Q: What does r²SCAN give for SrAcPt2P2 [P2_1, monoclinic]?
A: The density is 9.49 g/cm³, the energy above competing phases is 51 meV/atom, the cohesive energy is 5.23 eV/atom and the states at Fermi level is 0.53 per eV per atom.

Task: estimate the r²SCAN result for ScPdAu3 [Cm].
Answer: density 14.31 g/cm³, energy above competing phases 8 meV/atom, cohesive energy 4.31 eV/atom and states at Fermi level 0.42 per eV per atom

Q: What does r²SCAN give for MoPd4 [I4/m]?
A: The density is 11.70 g/cm³, the cohesive energy is 4.48 eV/atom and the states at Fermi level is 0.89 per eV per atom.

Q: What does r²SCAN give for AuAlSe2 [Cc, monoclinic]?
A: The density is 6.43 g/cm³ and the cohesive energy is 3.65 eV/atom.

Q: What does r²SCAN give for YCuMgS3 [Cmcm, orthorhombic]?
A: The density is 4.17 g/cm³, the energy above competing phases is 54 meV/atom and the cohesive energy is 4.67 eV/atom.

Task: estimate the r²SCAN result for aurostibite (gold diantimonide).
Answer: density 9.58 g/cm³, energy above competing phases -48 meV/atom, cohesive energy 2.90 eV/atom and states at Fermi level 0.42 per eV per atom
Experiment gives it a density of 9.9 g/cm³ (aurostibnite).

Task: estimate the r²SCAN result for Ti2PtH2 [I4/mmm, tetragonal].
Answer: density 9.71 g/cm³, cohesive energy 4.59 eV/atom and states at Fermi level 0.61 per eV per atom

Q: What does r²SCAN+rVV10 give for BaPb2I6 [P-31m]?
A: The density is 5.32 g/cm³, the energy above competing phases is 40 meV/atom and the cohesive energy is 3.05 eV/atom.

Task: estimate the r²SCAN result for VSiB [Pnma].
Answer: density 4.98 g/cm³, energy above competing phases 272 meV/atom, cohesive energy 5.53 eV/atom and states at Fermi level 0.15 per eV per atom

Q: What does r²SCAN give for Ho9Ti6TaO28 [Cm, monoclinic]?
A: The density is 7.51 g/cm³.

Q: What does r²SCAN give for RhAuZn2 [P4/mmm, tetragonal]?
A: The density is 12.49 g/cm³, the energy above competing phases is -21 meV/atom, the cohesive energy is 3.36 eV/atom and the states at Fermi level is 0.17 per eV per atom.

Task: estimate the r²SCAN result for LiSrBrCl2 [P6_3/mmc, hexagonal].
Answer: density 2.95 g/cm³ and cohesive energy 3.84 eV/atom

Q: What does rev-vdW-DF2 give for Hf2H [P3m1, trigonal]?
A: The density is 12.63 g/cm³ and the states at Fermi level is 0.95 per eV per atom.

Q: What does r²SCAN+rVV10 give for C2ON2 [Cm]?
A: The density is 2.04 g/cm³ and the cohesive energy is 5.50 eV/atom.

Task: estimate the r²SCAN result for V5Al2H3 [R-3m, rhombohedral].
Answer: density 5.07 g/cm³, energy above competing phases 65 meV/atom, cohesive energy 3.97 eV/atom and states at Fermi level 0.53 per eV per atom

Task: estimate the r²SCAN result for RbBe2F5 [C2, monoclinic].
Answer: density 2.93 g/cm³, energy above competing phases -10 meV/atom and cohesive energy 5.03 eV/atom

Q: What does r²SCAN give for Li5PtN2 [P2/m, monoclinic]?
A: The density is 4.79 g/cm³, the energy above competing phases is 23 meV/atom, the cohesive energy is 3.35 eV/atom and the states at Fermi level is 0.12 per eV per atom.

Task: estimate the r²SCAN result for half-Heusler MnNiSb.
Answer: density 7.65 g/cm³, energy above competing phases -120 meV/atom, cohesive energy 3.86 eV/atom and states at Fermi level 0.29 per eV per atom
In experiments on it, the density is 7530 kg/m³ (C1_b half-Heusler).

Q: What does r²SCAN give for V2BeC2 [P-3m1, trigonal]?
A: The density is 5.05 g/cm³, the cohesive energy is 6.14 eV/atom and the states at Fermi level is 0.42 per eV per atom.

Q: What does r²SCAN give for Na3Pt2B [P4/mbm, tetragonal]?
A: The density is 4.91 g/cm³, the energy above competing phases is 89 meV/atom, the cohesive energy is 3.73 eV/atom and the states at Fermi level is 0.31 per eV per atom.

Q: What does r²SCAN+rVV10 give for Sr4Ge4SeS7 [P21]?
A: The density is 4.10 g/cm³, the energy above competing phases is 29 meV/atom and the cohesive energy is 4.42 eV/atom.

Q: What does rev-vdW-DF2 give for tungsten diselenide (WSe2) [C2/m, monoclinic]?
A: The density is 8.90 g/cm³, the energy above competing phases is 94 meV/atom and the states at Fermi level is 0.19 per eV per atom.
Experiment gives WSe2 (hexagonal, P63/mmc) a density of 9 g/cm³.

Q: What does r²SCAN give for RbMoO3F [P21/m]?
A: The density is 4.00 g/cm³, the energy above competing phases is 18 meV/atom and the cohesive energy is 5.04 eV/atom.

Q: What does r²SCAN+rVV10 give for Na2CdSe2 [I-42d, tetragonal]?
A: The density is 4.12 g/cm³ and the cohesive energy is 2.84 eV/atom.